Calculated properties

At the PBEsol on HSE06 geometries level, a hydrogen interstitial neighboring substitutional titanium on the aluminum site (H_i–Ti_Al) in wurtzite AlN (-1 charge state, S = 1/2, symmetry close to Cs) shows an integrated spin density summed over all Al sites of 0.09 electrons, an integrated spin density summed over all H sites of 0.05 electrons, an integrated spin density summed over all N sites of 0.11 electrons and an integrated spin density summed over all Ti sites of 0.75 electrons.